First-principles data

PBEsol on HSE06 geometries gives a Cd-on-Ga substitution next to a Cd-on-Ga substitution in wurtzite GaN (No. 186) (charge +1, spin 3/2, about C1 symmetry, nucleus: Ga with 4 N at 1.94 to 1.95 Å, 3.85 Å from the atom with the most spin, mean of 2 alike) a quadrupole coupling eQVzz/h of ⁶⁹Ga of 4.53 MHz and a net spin on the atom (in its Voronoi cell) of 0.001 electrons.